DFT results

| Crystal | System | Theory | Remark | Ground-state Bader charge of Co [e] | Final-state Bader charge of Co, including the core-hole charge [e] |
|---|---|---|---|---|---|
| bare CoSi2(111) slab whose topmost trilayer is Si–Co–Si | surface Co atom (bonded to 7 Si, and to Cl of the adsorbate; 0.5 Å below the adsorbate-free surface's top heavy atom; one of 2 alike) beside reacted SiCl4 (split into Cl2Si (on Co) and 2 × Cl (on Co and Si)), adsorbed at an areal density of 0.91/nm² | r²SCAN on r²SCAN+rVV10 geometries | other products may be lower | -0.82 | -0.56 |